First-principles data

compound & case & method & computed smallest direct gap [eV] \\
\hline
Sb3GaSe4Te2 & sheet, -0.5% biaxial strain in its plane & HSE06@PBE & 0.998 \\